Calculated properties

Q: What does r²SCAN give for MgPt in P4/mmm?
A: The magnetic moment per atom is 0.00 μB/atom.

Q: What does r²SCAN give for Tl3NbO4 in Imm2?
A: The magnetic moment per atom is 0.00 μB/atom.

Task: estimate the r²SCAN result for Li8Ta7WO24 in P1 (remark: the magnetic order is undecided).
Answer: magnetic moment per atom 0.03 μB/atom

Q: What does r2SCAN+rVV10 give for In3Te in Imma?
A: The magnetic moment per atom is 0.00 μB/atom.

Q: What does r²SCAN give for MgHfIr2 in Fm-3m?
A: The magnetic moment per atom is 0.00 μB/atom.

Task: estimate the r2SCAN+rVV10 result for Zr6CoAs2 in P-62m.
Answer: magnetic moment per atom 0.00 μB/atom

Q: What does r²SCAN give for K3GeTe3 in C2/m?
A: The magnetic moment per atom is 0.00 μB/atom.

Task: estimate the r²SCAN result for Gd8InAl7O24 in P-1.
Answer: magnetic moment per atom 0.00 μB/atom

Task: estimate the r²SCAN result for Fe4CoAl2 in R-3m.
Answer: magnetic moment per atom 1.54 μB/atom

Q: What does r²SCAN give for CuHf7Zr8O32 in I-42m?
A: The magnetic moment per atom is 0.00 μB/atom.

Task: estimate the r²SCAN result for Ba2NiUO6 in Fm-3m (remark: the magnetic order is undecided).
Answer: magnetic moment per atom 0.00 μB/atom

Q: What does r²SCAN give for Ca2LaAg3 in Cmmm?
A: The magnetic moment per atom is 0.00 μB/atom.

Q: What does r2SCAN+rVV10 give for Y3SbTe2 in Immm?
A: The magnetic moment per atom is 0.00 μB/atom.

Task: estimate the r2SCAN+rVV10 result for Zr4O5N2 in Cm.
Answer: magnetic moment per atom 0.00 μB/atom

Task: estimate the HSE06 result for SrZnO2 in Pnma.
Answer: magnetic moment per atom 0.00 μB/atom

Task: estimate the r²SCAN result for Sc2Ni3Ge5 in Ibam.
Answer: magnetic moment per atom 0.00 μB/atom

Q: What does r²SCAN give for SrLaN4 in C2?
A: The magnetic moment per atom is 0.00 μB/atom.

Task: estimate the r2SCAN+rVV10 result for wurtzite MgTe in P63mc.
Answer: magnetic moment per atom 0.00 μB/atom

Q: What does r²SCAN give for LiBeN in P2_1/c?
A: The magnetic moment per atom is 0.00 μB/atom.

Task: estimate the r2SCAN+rVV10 result for Ag2HgSnSe4 in Pmn2_1.
Answer: magnetic moment per atom 0.00 μB/atom

Q: What does r²SCAN give for La18Ni12O41 in Cm?
A: The magnetic moment per atom is 0.00 μB/atom.

Task: estimate the r²SCAN result for Fe6AlGe in P4/mmm.
Answer: magnetic moment per atom 1.84 μB/atom

Task: estimate the HSE06 result for Sr7Ag8Cd(AsO4)8 in Cm.
Answer: magnetic moment per atom 0.00 μB/atom

Task: estimate the r²SCAN result for potassium dichromate (K2Cr2O7) in C2/c.
Answer: magnetic moment per atom 0.00 μB/atom